crystal  symmetry  case  method  remark  result
Ag₂GaTe₃(021) surface  Cc  -  r2SCAN+rVV10  -  E_surf 0.40 J m-2
CeVN2  Pmmn  -  r2SCAN  -  ρ 7.48 g/cm³; decomposition energy (negative if stable) 39 meV per atom; E_coh 6.04 eV per atom; D(EF) 0.60 per eV per atom
GeSc₂Te₄  Fd3̄m  -  HSE06  -  computed band-gap energy 0.87 eV
Ag₂Pt₃(0001) surface  R3̄m  -  the study of adsorption in the RPA (on RPBE's orbitals and structures)  -  RPA energy of atop CO relative to its most stable non-atop site 0.42 eV; ΔE_RPA (top − best non-top site) for H adsorption 0.45 eV
CaO₆Si₂Zn clinopyroxene  -  -  HSE06  -  computed band-gap energy 6.17 eV
NiScZn  Pnma  -  r2SCAN  -  ρ 6.13 g/cm³; decomposition energy (negative if stable) 20 meV per atom; E_coh 3.84 eV per atom; D(EF) 0.49 per eV per atom
Co₂Hf₂Zn  Immm  -  r2SCAN  the magnetic order is undecided  max. atomic moment 0.84 μB; magnetization 0.00 T; magnitude of the spin polarization at the Fermi level 0.00 %; energetic preference for ferromagnetism over the lowest-lying alternative ordering -4 meV per magnetic atom
La₂O₄Zn  Pnma  -  r2SCAN, of the electrons alone, at long wavelengths  -  optical index n 1.969; birefringence Δn 0.038
Fe₂MgSe₄  P1̄  -  r2SCAN  -  computed direct gap Eg^dir 0.34 eV
cubic O₂Zr  -  -  r2SCAN+rVV10  -  net spin moment 0.00 Bohr magnetons per atom
Ge₅SeTe₄  Imm2  -  r2SCAN+rVV10  -  volume per atom 26.2 A^3/atom
Ge₂O₇Y₂(011) surface  P2₁/m  -  r2SCAN+rVV10  -  E_surf 1.23 J m-2
Pb₂Y(001) surface  I4/mmm  -  RPBE  -  N adsorption energy (RPBE) -0.65 eV
Ti8GeSi7  P-1  interstitial F  r2SCAN  -  binding energy of a single interstitial F atom 0.75 eV; volume change on inserting one F atom 10.7 Å^3; ΔM_tot of the cell on adding one F atom 0.00 μB
Ca₂Ga₂GeO₇  Cmm2  -  HSE06  -  computed direct gap Eg^dir 4.68 eV
CsHg5Cl11  C2/m  -  r2SCAN+rVV10  -  K0 16 GPa